Simulation summary

Calculations on Ti2Zn3Ge (P63/mmc) with r2SCAN yield a calculated density of 6.77 g cm⁻³, a cohesion energy of 3.23 eV/atom and an electronic density of states at the Fermi level N(E_F) of 0.544 per eV per atom.

With r2SCAN, we obtain for BaNbN2 (P4/nmm) a calculated density of 6.18 g cm⁻³, a formation energy with respect to competing phases of 124 meV per atom and an electronic density of states at the Fermi level N(E_F) of 0.38 per eV per atom.

Calculations on Ba3MoOSe4 (#2) with r2SCAN yield a calculated density of 5.20 g cm⁻³, a formation energy with respect to competing phases of 113 meV per atom and a cohesion energy of 4.71 eV/atom.

As measured, NiTe2 (melonite, P-3m1) has a density of 7.72 g/cm³. With r2SCAN+rVV10, we obtain for NiTe2 (nickel ditelluride) (#205) a calculated density of 8.11 g cm⁻³, a cohesion energy of 3.49 eV/atom and an electronic density of states at the Fermi level N(E_F) of 0.395 per eV per atom.